Computed values

## NaCuF<sub>3</sub> in Pnma, #62
r2SCAN results
formation energy per atom: -2.31 eV per atom

## Cd<sub>2</sub>OSe in Cmc2<sub>1</sub>, #36
PBEsol results
formation energy per atom: -0.73 eV per atom